the HCOO/Ir(100) adsorption system was studied in rev-vdW-DF2, where its net adsorbate charge (Bader partitioning of the electron density) equals -0.47 e, its ΔΦ upon adsorption (1 adsorbate per 1.19 nm²) equals -0.45 eV and its highest unscaled harmonic adsorbate frequency ω_max equals 2984 cm^-1.